Simulation summary

Experimentally, Ga0.5In0.5P (alloy, F-43m) has a band gap of 1.9 eV (298 K, direct, random alloy (disordered Ga/In)). We ran GW (G0W0 from PBE) on GaInP<sub>2</sub> in Pmn2<sub>1</sub>, orthorhombic and found that its calculated electronic band gap is 1.43 eV. We ran PBEsol on V<sub>2</sub>Hf<sub>3</sub>N<sub>5</sub> in Immm, orthorhombic (cell parameters taken from Ti<sub>3</sub>V<sub>2</sub>N<sub>5</sub>) and found that its calculated electronic band gap is 0.00 eV. We ran HSE06@PBE on a two-dimensional crystal of CdTeMoO<sub>6</sub> (both in-plane lattice constants changed by +0.5%) and found that its calculated electronic band gap is 4.64 eV. Measurements on TiSrO3 (perovskite, Pm-3m) at ambient pressure find a band gap of 3.25 eV (indirect). We ran PBE on tausonite (TiSrO<sub>3</sub>) (P = 6 GPa) and found that its calculated electronic band gap is 1.96 eV.